Computed values

We ran PBE on K_Ba in cubic BaPtP (space group P2₁3, no. 198) (1 in 8) and found that its density of states within about 0.4 eV of the Fermi energy is 0.396 states/eV per atom. We ran PBEsol on a (110) slab of hieratite (K₂SiF₆) (11.4 Å film) and found that its E_vac − E_CBM is 1.35 eV. We ran WC on hexagonal NaSrAs (10-10) (space group P-62m, no. 189) (20.2 Å film) (remark: doubtful: it includes the strain energy of another functional's geometry) and found that its surface energy per unit area is 0.80 J m-2. We ran PBEsol on Te_Sb⁰ (next to 4 Se and 2 Te) in triclinic ordered Sb₂Se₁.₅Te₁.₅ (space group P-1, no. 2) (30-atom cell, from the pure elements) and found that its energy of formation is 0.92 eV. We ran PBE on Ga_Si in tetragonal Si₄C₃Ge (space group I-42m, no. 121) (1 in 16) and found that its substitutional energy is 0.98 eV. When zinc-blende CdTe (space group F-43m) is calculated with HSE06@PBE, the calculated E_g is 1.60 eV. Experiment gives it a band gap of 1.45 eV (298 K). When monoclinic Mn₂NbVO₇ (space group Cm, no. 8) is calculated with PBEsol, the average volume per atom is 13.0 Å³/atom. When v_Se⁰ (next to 3 Ta) in rhombohedral TaMoS₂Se₂ (space group R3m, no. 160) (24-atom cell, from the pure elements) is calculated with PBE+D3(BJ), the energy of formation is 2.53 eV. We ran PBE on W_Ta in monoclinic NaAgTa₂S₆ (space group C2/m, no. 12) (1 in 6) and found that its lattice parameter along the a axis is 14.64 angstrom, its unit-cell parameter b is 3.375 angstrom, its unit-cell edge length c is 7.825 angstrom, its average bond length at the dopant site (8 nearest neighbors) is 2.542 angstrom and its change in average atomic volume is -0.846 %. When a 2D sheet of monoclinic VSnSe₄ (space group P2/m, no. 10) (1 layer) is calculated with vdW-DF-cx, the work function φ is 5.43 eV. We ran PBEsol on TaMoCuAl5 (space group P4/mmm) and found that its density of states within about 0.4 eV of the Fermi energy is 0.364 states/eV per atom. When a film, in (11-20) orientation, of VTaC₂ (about 9 Å thick ({110} on the underlying cubic axes)) is calculated with PBEsol, the density of states within about 0.2 eV of the Fermi energy is 0.476 states/eV per atom. We ran MS2 on triclinic Ge₃Si₁₂P (space group P1, no. 1) (far pair) and found that its calculated max. energy gap near E_F is 0.654 eV and its calculated energy gap between occupied and unoccupied states is 0.000 eV. We ran rev-vdW-DF2 on MnNiTe2 (space group R3m) and found that its lattice parameter along the a axis is 3.933 angstrom, its unit-cell edge length c is 20.71 angstrom, its ρ is 6.625 g/cm³, its mean nearest-neighbour (NN) spacing is 2.559 angstrom and its mean interlayer spacing ⟨d⟩ is 6.903 angstrom. We ran MACE-MPA-0+D3(BJ) (machine-learned potential) on Cd3ZnCl8 (space group C2/m) (remark: without LO-TO splitting) and found that its highest-frequency Γ mode without LO–TO splitting is 241 cm^-1. When B substituting for C in Zr4Al2CN (space group P-3m1) (1 in 4) is calculated with optB88-vdW, the density of states within about 0.4 eV of the Fermi energy is 0.394 states/eV per atom.